DFT results

* Ba3Pd4Bi4 (space group Pmmm): r²SCAN+rVV10 Ba 5d partial density of states at the Fermi level per eV per Ba atom 0.24, Pd 4d partial density of states at the Fermi level per eV per Pd atom 0.15, Bi 6s partial density of states at the Fermi level per eV per Bi atom 0.017, Bi 6p partial density of states at the Fermi level per eV per Bi atom 0.38
* CaGaSn₂ (space group I4/mmm): r²SCAN Ca 3d partial density of states at the Fermi level per eV per Ca atom 0.35, Ga 4s partial density of states at the Fermi level per eV per Ga atom 0.090, Ga 4p partial density of states at the Fermi level per eV per Ga atom 0.24, Sn 5s partial density of states at the Fermi level per eV per Sn atom 0.073, Sn 5p partial density of states at the Fermi level per eV per Sn atom 0.42
* Ti₃RhAl₂C (space group Fd-3m): r²SCAN Ti 3d partial density of states at the Fermi level per eV per Ti atom 1.01, Rh 4d partial density of states at the Fermi level per eV per Rh atom 0.19, Al 3p partial density of states at the Fermi level per eV per Al atom 0.20, C 2p partial density of states at the Fermi level per eV per C atom 0.042
* La2CoB10 (space group Pbam): r²SCAN La 5d partial density of states at the Fermi level per eV per La atom 0.38, La 4f partial density of states at the Fermi level per eV per La atom 0.084, Co 3d partial density of states at the Fermi level per eV per Co atom 0.70, B 2p partial density of states at the Fermi level per eV per B atom 0.097
* Mg₅Ag₄Ge (space group P4/mmm): r²SCAN Ag 4d partial density of states at the Fermi level per eV per Ag atom 0.025, Ge 4s partial density of states at the Fermi level per eV per Ge atom 0.052, Ge 4p partial density of states at the Fermi level per eV per Ge atom 0.42
* Cm₄Rh₃Cu (space group Pmm2): r²SCAN Cm-6d N(E_F) in states per eV per Cm atom 0.60, Cm-5f N(E_F) in states per eV per Cm atom 0.088, Rh 4d partial density of states at the Fermi level per eV per Rh atom 0.25, Cu 3d partial density of states at the Fermi level per eV per Cu atom 0.077
* Mg₂Rh₅AuB₂ (space group P4/mbm): r²SCAN Rh 4d partial density of states at the Fermi level per eV per Rh atom 0.58, Au 5d partial density of states at the Fermi level per eV per Au atom 0.24, B 2p partial density of states at the Fermi level per eV per B atom 0.14
* Ti₁₁Ni₄Zn₉ (space group Cmmm): r²SCAN Ti 3d partial density of states at the Fermi level per eV per Ti atom 0.91, Ni 3d partial density of states at the Fermi level per eV per Ni atom 0.35, Zn 3d partial density of states at the Fermi level per eV per Zn atom 0.016